Simulation summary

interstitial H near the interface of SiO2 on Si(001) (model 2), 7.0 Å into the Si from interface 2, bonded to 2 Si at charge +1, bonded to 1 Si at charge -1 by HISS (remark: one site in one model; shallow levels aren't counted; its depth differs with its charge) => stable charge with the Fermi level at the VBM of Si 1 e, stable charge with the Fermi level at the CBM of Si -1 e
Si vacancy near the Si4O5N2/Si(001) interface, 1.0 Å into the Si from interface 1, at a site bonded to 1 O + 3 Si by HSE06 (remark: one site in one model; shallow levels aren't counted) => stable charge with the Fermi level at the VBM of Si 1 e, stable charge with the Fermi level at the CBM of Si 0.00 e